{"compound": "Cu1 Pt3 Rh2", "space_group": "P4/mmm, tetragonal", "method": "r2SCAN", "number of electrons in occupied 4d states per Rh atom": 8.2, "occupied Rh 4d band centre relative to EF [eV]": -2.85, "number of electrons in occupied 5d states per Pt atom": 8.9, "occupied Pt 5d band centre relative to EF [eV]": -3.61, "number of electrons in occupied 3d states per Cu atom": 9.7, "occupied Cu 3d band centre relative to EF [eV]": -2.46}
{"compound": "AgSb2F12", "space_group": "P-1", "method": "HSE06", "calculated Eg [eV]": 3.05}
{"compound": "Bi4 La5 Se1", "space_group": "Immm, orthorhombic", "method": "r2SCAN+rVV10", "unscreened free-carrier plasma energy ħω_p [eV]": 2.56, "minimum unscreened ħω_p over polarizations [eV]": 2.28, "lowest plasmon excitation energy [eV]": 0.76, "width of the transparency window above the plasmon [eV]": 0.17, "solar absorptance of an opaque sample [%]": 64, "visible light transmittance of a 10 nm film [%]": 38}
{"compound": "Co2 In2 O7", "space_group": "I41/amd, tetragonal", "method": "r2SCAN+U", "rigidity modulus [GPa]": 100, "elastic modulus [GPa]": 262, "Poisson's ratio": 0.30, "ρ [g/cm³]": 6.84, "bulk modulus under hydrostatic loading [GPa]": 222, "universal anisotropy index (5G_V/GR + KV/KR − 6)": 0.09}